Calculations on BaGeAs₂ (space group C2/c) with r²SCAN+rVV10 shifted to the HSE06 gap yield a refractive index in the long-wavelength limit of 3.20, an ε∞ of 10.3, a n at 589 nm of 4.05, a long-wavelength refractive-index anisotropy of 0.064, a refractive-index anisotropy at 589 nm of 0.381 and a photon energy hν at the 1 per micron onset of direct absorption of 1.54 eV.
With r²SCAN shifted to the HSE06 gap, we obtain for KDyO₂ (space group R3̄m) a refractive index in the long-wavelength limit of 1.81, an ε∞ of 3.29, a n at 589 nm of 1.84, a long-wavelength refractive-index anisotropy of 0.074, a refractive-index anisotropy at 589 nm of 0.079 and an Abbe's number of 41.